{"formula": "amorphous Si3N4 film surface with NH2 and NH site densities of 4.3 and 4.3 nm⁻², respectively", "case": "HfCl4 adsorbed on a full inhibitor layer of 2,2,6,6-tetramethyl-3,5-heptanedione (enol) (bound by Hthd + NH2* → C11H19O2* + NH3; 1.7 per nm²), less one molecule per cell,, 1.16 nm² cell", "xc": "r2SCAN+rVV10", "remark": "one patch of a glass that a learned potential made; the reference layer relaxed to a lower form; the slab has a lower form", "closest approach of the molecule's Cl to any surface H atom [Å]": 2.51, "closest approach of the molecule's Hf to any surface N atom [Å]": 2.34, "Δz of the precursor's Hf from the undisturbed layer's top heavy atom, positive above it [Å]": -3.0, "net molecular charge in the adsorbed state (Bader partitioning) [e]": -0.17}
{"formula": "gaseous CoOF2", "case": "name: difluorooxocobalt", "xc": "ωB97M-V//ωB97X-D3(BJ)", "remark": "the doublet is spin-contaminated, so the true gap may differ much", "electronic energy difference E(doublet) − E(quartet) [eV]": 0.45}
{"formula": "Co(CO) + I⁺ + 2e⁻ channel in the electron ionization of gas-phase CoI(CO)", "xc": "PBE0-D3(BJ)//ωB97X-D3(BJ)", "remark": "not checked against measurements; includes a large, rough spin-orbit shift", "thermodynamic energy threshold E_thr at 0 K [eV]": 13.96}
{"formula": "monoclinic ZrO2(-111), hydroxylated (4.5 bridging OH per nm²)", "case": "reaction C6H11O* + H2O → C6H12O + OH* at a full inhibitor layer of 3-hexyne (bound by hexyne + H* → C6H11*; 3.0 per nm²), 1.33 nm² cell", "xc": "r2SCAN+rVV10", "remark": "this method missed its lab check on layers' densities and losses; the top comes before the co-reactant splits", "transition-state energy relative to the adsorbed state [eV]": 1.52, "E_TS relative to the separated reactants [eV]": 0.27}
{"formula": "an extra Cu atom in amorphous WN", "case": "relaxed from the largest voids, mean over sites", "xc": "PBEsol on r2SCAN geometries", "remark": "not checked against measurements; a learned potential made the glass", "solution energy referenced to bulk Cu [eV]": 0.65}
{"formula": "GaInZnO4", "sg": "R3m", "case": "tungsten substituting for indium, ordered model, charge +3", "xc": "HSE06 (partly with r2SCAN force constants) + T-matrix", "remark": "not checked against measurements; the defect's scattering is probably a little low; a weak resonance can come from the cell's size; the change in the bonds probably reaches beyond the atoms calculated; the real, disordered material conducts heat much less well", "ν_res for phonon scattering [THz]": 1.5}
{"formula": "pristine Ru(0001)", "case": "RuO4 adsorbed on a full inhibitor layer of benzenethiol (bound by PhSH → C6H5* + S* + ½ H2; 1.9 per nm²), 1.57 nm² cell, gas at 10 Pa", "xc": "transition-state theory on rev-vdW-DF2//r2SCAN+rVV10", "remark": "not checked against measurements; the inhibitors move aside, over an unknown barrier; with estimated vibrations", "log10 of the fractional coverage of physisorbed or chemisorbed intact molecules in equilibrium with the gas at 250 °C, not counting reactions": 0.0}
{"formula": "Si(OH)F2-H oxidation at the Si-H bond (oxidant: H2O2, solvent: water)", "case": "3 further explicit waters, etchant at 1 mol/L, multistep oxidation", "xc": "ωB97M-V/SMD//B3LYP-D4", "remark": "this method missed its lab check", "free energy of the pre-reaction complex with respect to the isolated reactants at 25 °C [kJ mol⁻¹]": 19.9, "ΔG of the adduct intermediate with respect to the separate reactants at 25 °C [kJ mol⁻¹]": 43.8, "relative Gibbs energy of TS2 at 25 °C (forming H-O, breaking Si-H and O-O, transferring H, separated reactants = 0) [kJ mol⁻¹]": 95.0, "Gibbs free energy change from the separated reactants to the product complex at 25 °C [kJ mol⁻¹]": -435.3}
{"formula": "gaseous Mo(CO)(PMe3)", "case": "name: carbonyl(trimethylphosphine)molybdenum", "xc": "ωB97M-V//ωB97X-D3(BJ)", "remark": "the singlet is spin-contaminated, so the true gap is probably about twice this", "triplet-to-singlet electronic energy change [eV]": 0.27}
{"formula": "the reaction Rh(EtCp)(cod)(g) + 15 (CH3)2NNH2(g) → Rh(s) + 15 CH3NCH2(g) + 15 HCN(g) + 51/2 H2(g)", "case": "cod: 1,5-cyclooctadiene", "xc": "rev-vdW-DF2", "remark": "this method missed its lab check, putting depositions too far uphill", "reaction energy (electronic) [eV]": 28.88, "Gibbs free energy of reaction at 200 °C and 1 bar partial pressure of each gas [eV]": -6.22, "Gibbs free energy of reaction at 300 °C and 1 bar partial pressure of each gas [eV]": -11.99, "Gibbs free energy of reaction at 400 °C and 1 bar partial pressure of each gas [eV]": -17.84}
{"formula": "monoclinic HfO2", "sg": "P21/c", "case": "niobium substituting for hafnium, charge +1, no free-carrier scattering, 1e20 defects/cm³, averaged over directions", "xc": "r2SCAN + T-matrix and Boltzmann transport", "remark": "this method missed its lab check on dopants that give free carriers; the host's anharmonic force constants fit less well than usual", "lattice thermal conductivity κ_L at 300 K in the mass-only approximation for defect scattering [W m⁻¹ K⁻¹]": 12.6}
{"formula": "In-Ga-Zn oxide (amorphous, 10:1:1 metal atomic ratio)", "case": "O atom (bonded to 3 In; 3.07 Å from the defect) at an O vacancy holding one H (charge -1; as H on metal; the missing O was bonded to 4 In; nearest metals In at 2.2 Å, In at 2.4 Å, In at 2.5 Å, In at 2.6 Å and In at 2.6 Å)", "xc": "LAK on r2SCAN geometries", "remark": "such values missed their lab check; a learned potential made the glass; it may ionize in a larger cell; metals trap two of the electrons, and in HSE06 such forms are almost never as stable as charge +1", "nuclear quadrupole coupling constant C_Q of ¹⁷O [MHz]": 4.42}
{"formula": "rhombohedral YOF", "sg": "R-3m", "case": "hydrogen substituting for fluorine", "xc": "r2SCAN with HSE06 band edges", "remark": "the carriers may be the host's own; a charge may not be stable; such peaks were too low in GaN", "PL band maximum ħω_max for radiative capture of a VBM hole in charge state -1 [eV]": 4.82}
{"formula": "gaseous WBr5⁻", "case": "triplet, anion of: tungsten pentabromide", "xc": "ωB97M-V//ωB97X-D3(BJ)", "remark": "the singlet is spin-contaminated, so the true gap is probably about twice this", "triplet-to-singlet electronic energy change [eV]": 0.34}
{"formula": "transfer of one N(CH3)2 group from adsorbed Al(N(CH3)2)2(acac) to the Al/Rh-terminated RhAl(110) surface to leave adsorbed Al(N(CH3)2)(acac)", "case": "acac: acetylacetonate", "xc": "rev-vdW-DF2", "remark": "this method missed its lab check", "barrier height from the adsorbed reactant to the transition state [eV]": 0.35, "E_TS − E(gas-phase reactant) [eV]": -1.94}
{"formula": "isolated neutral Br–Au atom pair", "case": "lowest electronic state found", "xc": "scalar-relativistic r2SCAN", "E(HOMO) at a distance of 0.35 Å [eV]": -4.39, "E(HOMO) at a distance of 0.4 Å [eV]": -4.31, "E(HOMO) at a distance of 0.45 Å [eV]": -3.74, "E(HOMO) at a distance of 0.5 Å [eV]": -3.54, "E(HOMO) at a distance of 0.6 Å [eV]": -3.06, "E(HOMO) at a distance of 0.7 Å [eV]": -3.17}